MoNbZr in Imma, neutral Mo-on-Zr antisite, 36-atom host supercell; vdW-DF2; density of states within about 0.4 eV of the Fermi level: 0.989 states/eV per atom
VMo3Ga2C2 in P3m1, neutral C vacancy (next to 6 Mo), 32-atom cell; DFT (r2SCAN); density of states within about 0.4 eV of the Fermi level: 0.527 states/eV per atom
V3NbTa4C8 in Pmm2, substitutional Ge impurity at the C site (site 4 of 6), substituted fraction x = 1/16; r2SCAN+SOC; density of states within about 0.4 eV of the Fermi level: 0.391 states/eV per atom
InSc2S in R-3m, substitutional Se impurity at the S site, substituted fraction x = 1/7; DFT-PBEsol; density of states within about 0.4 eV of the Fermi level: 0.502 states/eV per atom